DFT results

r2SCAN+rVV10 predicts that CoCp(CO)2 adsorbed on fluorinated wurtzite ZnO(10-10), with 11.9 F per nm² (coverage 0.75 per nm², intact) (remark: the surface is metastable, as it has a lower form; a bond of the surface opens) has a shortest bond from adsorbate Co to surface Zn of 2.43 Å, a largest change in Co-C bond length on adsorption of -0.031 Å and a largest change in C-C bond length on adsorption of 0.024 Å.